First-principles data

formula	symmetry	functional	volume [Å³/atom]
ordered Cd<sub>0.8</sub>Zn<sub>0.2</sub>O	R3m	PBEsol	15
ordered Cd<sub>0.5</sub>Zn<sub>0.5</sub>Te	Cm	Stillinger-Weber (force field)	31
Ba<sub>2</sub>Sr<sub>2</sub>IrS<sub>6</sub>	R32	PBEsol	24
Ba<sub>2</sub>SeH<sub>2</sub>	I4/mmm	HSE06	24